Computed values

formula & functional & remark & result \\
\hline
crystal of WS2 with tantalum doping of 10^20.4 per cm³, thermally annealed at 425 °C following 1100 °C growth at anion share 0.3 under hydrogen at 10^−3.5 bar & VASP (PBEsol) & hydrogen from H2 or its compound with the anion, whichever gives it the lower chemical potential & log10 of the p-type carrier density in 1/cm³ 20.40; log₁₀(solubility/cm⁻³) 20.97; dopant supersaturation -0.439 eV \\
crystal of GaAs with zinc doping of 10^18.5 per cm³, thermally annealed at 450 °C following 750 °C growth at anion share 0.5 under hydrogen at 10^−1 bar & HSE (33% exact exchange) defect energies with PBEsol corrections in mass action & - & log10 of the p-type carrier density in 1/cm³ 18.50; log₁₀(compensating charge density/cm⁻³) 12.53 \\
4H-SiC with aluminum doping of 10^20.55 cm⁻³ for a growth temperature of 2200 °C and an anion share of 1 & VASP (PBEsol with hybrid band edges) & - & log10 of the p-type carrier density in 1/cm³ 18.27; log₁₀(compensating charge density/cm⁻³) 18.72; dopant supersaturation 0.157 eV \\
10^20.07 cm⁻³ Ga-doped germanium grown at a temperature of 850 °C & VASP (PBEsol) & - & log10 of the p-type carrier density in 1/cm³ 20.07 \\
GaSe, doped with 10^17.45 cm⁻³ Zn, grown at 750 °C with anion share 1 & our DFT code (r²SCAN) & - & log10 of the p-type carrier density in 1/cm³ 16.91; log₁₀(solubility/cm⁻³) 17.93; dopant supersaturation -0.175 eV \\
CuI, doped with 10^20.7 cm⁻³ Li and 10^19.5 cm⁻³ Ag, grown at 150 °C with anion share 0.85 & VASP (PBEsol with hybrid band edges) & - & log10 of the p-type carrier density in 1/cm³ 18.61; acceptor energy level 0.150 eV; log₁₀(compensating charge density/cm⁻³) 15.56; log₁₀(solubility/cm⁻³) 21.03; dopant supersaturation -0.0280 eV \\
silver-doped SnSe with a dopant concentration of 10^19.1 cm⁻³, grown at 700 °C and anion share 1 & HSE (33% exact exchange) defect energies in mass action & - & log10 of the p-type carrier density in 1/cm³ 19.85; log₁₀(compensating charge density/cm⁻³) 16.33; dopant supersaturation -0.196 eV \\
SnSe, doped with 10^17.5 cm⁻³ Na, grown at 700 °C with anion share 1 and 10^0 bar of hydrogen & VASP (PBEsol with hybrid band edges) & - & log10 of the p-type carrier density in 1/cm³ 19.75; log₁₀(compensating charge density/cm⁻³) 16.07; dopant supersaturation -0.752 eV \\
10^18.9 cm⁻³ B-doped silicon grown at a temperature of 1100 °C & VASP (PBEsol) & - & log10 of the p-type carrier density in 1/cm³ 18.90; acceptor energy level 0.0263 eV; dopant supersaturation -0.360 eV \\
arsenic-doped ZnTe with a dopant concentration of 10^19.35 cm⁻³, grown at 1000 °C and anion share 0.35 & HSE (33% exchange) defect energies with mass action & - & log10 of the p-type carrier density in 1/cm³ 19.35; log₁₀(compensating charge density/cm⁻³) 16.93; dopant supersaturation -0.134 eV \\
GaAs, doped with 10^17.4 cm⁻³ Be and 10^17.5 cm⁻³ O, grown at 600 °C with anion share 0.5 & our DFT code (r²SCAN) & - & log10 of the p-type carrier density in 1/cm³ 17.36; log₁₀(compensating charge density/cm⁻³) 14.75; dopant supersaturation 1.54 eV \\
beryllium-doped BP with a dopant concentration of 10^19.1 cm⁻³, grown at 1100 °C and anion share 0.45 & HSE06 (33% exact exchange in cubic BN) defect energies in mass action & - & log10 of the p-type carrier density in 1/cm³ 18.87; log₁₀(compensating charge density/cm⁻³) 14.24; dopant supersaturation 0.140 eV \\